Calculated properties

InGaZnO4 quenched into the amorphous state at 3 K ps⁻¹, In atom (neighbours O at 2.05, 2.12, 2.18, 2.19 and 2.22 Å; nearest metal Zn at 3.06 Å; 4.6 Å from the defect) at an O vacancy holding one H (charge 0; as H on metal; the missing O was bonded to 3 In; nearest metals In at 2.1 Å, In at 2.1 Å, In at 2.2 Å, Zn at 2.9 Å and Ga at 3.5 Å) by HSE06 on r2SCAN geometries (remark: not checked against measurements; a learned potential made the glass; it may ionize in a larger cell; this method's Ga and In couplings were 30 to 70% too small in two measured radicals; the isotropic part lacks core polarization; this form is never the stable one in HSE06) => A_iso(¹¹⁵In) 167 MHz, ¹¹⁵In hyperfine coupling tensor principal component (smallest in magnitude) 162 MHz, principal value of A(¹¹⁵In) with the second-largest magnitude 163 MHz, principal hyperfine parameter A_ii of ¹¹⁵In (largest in magnitude) 176 MHz